crystal & case & theory & d(As–F) [Å] \\
\hline
gaseous AsF & name: arsenic monofluoride & ωB97X-D3(BJ) & 1.744 \\